Computed values

Compound, System, Functional, Shortest nonbonded distance from adsorbate Nb to surface Ru [Å], Largest change in Nb-Cl bond length on adsorption [Å]
NbCl5 on 1 ML fcc-site H preadsorbed on Ru(0001), "coverage 0.99 per nm², intact", r2SCAN+rVV10, 4.34, 0.046